First-principles data

PBE predicts that NaFeO2 (C2/m) (-1% biaxial strain in the (100) plane) has a longest center-to-vertex distance in the Na coordination polyhedron of 2.376 Å and a lattice strain perpendicular to the (100) planes of 0.690 %.